crystal; case; method; shortest Mo–Se separation, defect charge +6 [angstrom]; shortest Mo–Se separation, defect charge +5 [angstrom]; shortest Mo–Se separation, defect charge +4 [angstrom]; shortest Mo–Se separation, defect charge +3 [angstrom]; shortest Mo–Se separation, defect charge -2 [angstrom]; shortest Mo–Se separation, defect charge -3 [angstrom]
orthorhombic antimony(III) selenide; Mo_i; r2SCAN+rVV10; 2.31; 2.30; 2.39; 2.55; 2.55; 2.57